DFT results

Compound, Symmetry, Case, Theory, Remark, Mean nearest-neighbor separation [Å], Smallest first-neighbour distance of arsenic [Å], Longest As bond length in the first coordination shell [Å]
BaGeAs2O8, "C2/m, no. 12", +1% biaxial strain in the (001) plane, DFT-HSE06, doubtful: two programs disagree under PBEsol, 1.783, 1.654, 1.709